According to r²SCAN on r²SCAN+rVV10 geometries, a Cl atom (bonded to Si; one of 2 alike) of intact adsorbed SiCl4 on bare C54-TiSi2(001) (coverage 0.64 per nm²) (remark: the thin slab distorts; the surface is metastable, as it has a lower form; at best metastable, as a reacted form is lower) has a ground-state QTAIM charge of Cl of -0.72 e and a range (max − min) of Cl 2p3/2 shifts over like atoms in the initial-state approximation of 0.08 eV.